DFT results

amorphous InGaZnO4, O atom (bonded to 2 In and 2 Zn; 3.24 Å from the defect) at interstitial H (charge -1; as H on metal; nearest metals Zn at 1.7 Å, Ga at 1.9 Å, In at 3.0 Å, In at 3.3 Å and Zn at 3.4 Å) by DFT-r2SCAN (remark: not checked against measurements; a learned potential made the glass; usually not the lowest form at this charge; without the cell's charged background, about 0.2 eV higher per unit of positive charge; with the core hole its sign may differ) → initial-state O 1s binding energy relative to the average for oxygen in the defect-free film -0.27 eV, O 1s binding energy shift in the initial-state approximation, relative to the same atom without the defect -0.19 eV
a-In–Ga–Zn–O with cation ratio In:Ga:Zn = 1:3:2, O atom (bonded to 2 Ga and 1 Zn; 2.95 Å from the defect) at an O vacancy holding one H (charge -1; as H on metal; the missing O was bonded to 1 In, 1 Ga and 1 Zn; nearest metals Zn at 1.8 Å, In at 2.3 Å, Ga at 2.8 Å, Zn at 3.2 Å and Ga at 3.5 Å) by DFT-r2SCAN (remark: not checked against measurements; a learned potential made the glass; metals trap two of the electrons, and in HSE06 such forms are almost never as stable as charge +1; includes a lasting rearrangement of the glass; without the cell's charged background, about 0.2 eV higher per unit of positive charge; with the core hole its sign may differ) → initial-state O 1s binding energy relative to the average for oxygen in the defect-free film 0.32 eV, O 1s binding energy shift in the initial-state approximation, relative to the same atom without the defect -0.25 eV